| Compound | Case | Functional | Remark | Core-level Zn 2p binding-energy shift (relative to its element's mean in the defect-free film) [eV] |
|---|---|---|---|---|
| amorphous InGaZnO4 (cooled at 270 K/ps) | Zn atom (neighbours O at 1.88, 1.95 and 2.05 Å; H at 1.75 Å; nearest metal Zn at 2.62 Å; 1.75 Å from the defect) at an O vacancy holding two H (charge 0; as two H on metals; the missing O was bonded to 1 In, 1 Ga and 2 Zn; nearest metals Ga at 1.8 Å, Zn at 2.0 Å, In at 2.2 Å, Zn at 2.3 Å and In at 3.6 Å) | r2SCAN ΔSCF | not checked against measurements; a learned potential made the glass | 0.18 |